Calculated properties

| Formula | Space group | Case | Theory | Remark | net μ$_{spin}$ per cell [μB] | Highest spin moment of any atom [μB] |
|---|---|---|---|---|---|---|
| double perovskite WMnCa₂O₆ | - | W_Mn⁰ defect, calculated in a cell of 40 atoms | r²SCAN | not the ground state | 17 | 4.256 |
| Tl3BO3 | P63/m | Zn substituting for B, 1 in 4 | HSE | doubtful | 0.250 | 0.025 |
| cubic CaSiO3 perovskite | Pm-3m | Y substituting for Ca, 25% Y | DD-RSH-CAM | doubtful | 0.250 | 0.156 |
| MoIn$_2$SbO$_8$ | Cmmm | neutral vacancy on the O sublattice (V$_{\mathrm{O}}$) (next to 2 In and 1 Sb), 24-atom cell | r2SCAN+D3(BJ) | not the ground state | 2 | 0.559 |
| CoZnSnO4 | Imma | neutral Zn-on-Co antisite, 28-atom cell | HSE | - | 9 | 2.676 |
| In$_4$N$_3$P | Pm | C-for-N substitution (C$_{\mathrm{N}}$) (site 2 of 3), 1 in 12 | LDA | doubtful | 0.111 | 0.018 |
| CdHgZnTe3 | P3m1 | Ga substituting for Cd (site 2 of 2), 1 in 8 | HSE | doubtful | 0.000 | 0.000 |
| NaFe2BiO6 | R3 | neutral Fe vacancy (site 1 of 2), 40-atom cell | r2SCAN+rVV10 | - | 24 | 3.433 |
| K2Ag2TiSe4 | C222 | Sr substituting for K, 1 in 8 | LDA | - | 0.914 | 0.293 |
| Li2CoSnS4 | Pc | neutral Sn vacancy, 32-atom cell | r2SCAN+rVV10 | - | 16 | 2.585 |
| PdSiS3 | C2/m | Bi substituting for Pd, 1 in 6 | v2-sregTM | doubtful | 0.001 | 0.001 |
| Na$_2$MnSnBr$_6$ | R3 | neutral Na-on-Sn antisite (Na$_{\mathrm{Sn}}$), 40-atom cell | GGA-PBEsol | - | 19 | 4.323 |
| MgPb3Sn2Se6 | P3m1 | neutral Pb-on-Se antisite (site 6 of 6), 36-atom cell | GGA-PBEsol | doubtful | 0.158 | 0.029 |
| monoclinic RbK₃Cu₂As₂ | Pm | point defect Zn_Cu, substituted fraction x = 1/8 | LDA | doubtful | 0.000 | 0.000 |
| Pb$_3$Zn$_2$S$_5$ | Cm | Sb-for-S substitution (Sb$_{\mathrm{S}}$) (site 3 of 5), 1 in 15 | GGA-PBEsol | doubtful | 0.307 | 0.060 |
| Cs$_3$CoCl$_5$ | I4/mcm | neutral native Cl interstitial (Cl$_{\mathrm{i}}$), 36-atom cell | GGA-PBEsol | - | 11 | 2.392 |
| yttrium(III) selenide | C2/m | neutral vacancy on the Y sublattice (V$_{\mathrm{Y}}$) (site 3 of 3), 30-atom cell | SCAN+rVV10 | - | 1 | 0.381 |
| Pb$_3$Sn$_3$S$_4$Se$_2$ | P3m1 | neutral Pb-on-Se antisite (Pb$_{\mathrm{Se}}$) (next to 6 Sn), 36-atom cell | WC | doubtful | 0.444 | 0.144 |
| rock-salt indium nitride | - | Fe-for-In substitution (Fe$_{\mathrm{In}}$), 1 in 16 | TASK | - | 5 | 4.086 |
| La$_3$MnGaS$_7$ | P6$_3$ | neutral vacancy on the La sublattice (V$_{\mathrm{La}}$), 24-atom cell | r2SCAN+rVV10 | not the ground state | 7 | 3.716 |
| Mg$_2$Si$_2$PAs$_3$ | C2 | Na-for-Mg substitution (Na$_{\mathrm{Mg}}$), 1 in 8 | r²SCAN | - | 1 | 0.239 |
| Sr$_3$Cd$_2$P$_4$ | C2/m | Ge-for-P substitution (Ge$_{\mathrm{P}}$) (8-fold site), 1 in 16 | MS0 | doubtful: the moment doesn't fit the electron count, so bands are partly filled on this k-mesh | 0.559 | 0.134 |
| Cs$_2$ScAgF$_6$ | Fm-3m | neutral native Ag interstitial (Ag$_{\mathrm{i}}$), 40-atom cell | GGA-PBEsol | - | 0.926 | 0.103 |
| pyrochlore-type indium disilicate | - | Co-for-Si substitution (Co$_{\mathrm{Si}}$), 1 in 8 | r2SCAN+rVV10 | - | 1 | 0.826 |